Computed values

With r2SCAN+rVV10, we obtain for the reaction Ni(CO)4 → Ni(CO)3* + CO (neutral ligand's displacement) on α-cristobalite SiO2(101) surface with a single-silanol density of 4.9 nm⁻² (cell cross-section 1.63 nm² parallel to the surface) a Bader net atomic charge on the reacting O atom, transition state of -1.45 e, a Bader net atomic charge on the reacting Ni atom, transition state of 0.60 e and a Bader net atomic charge on the reacting C atom, transition state of 1.17 e.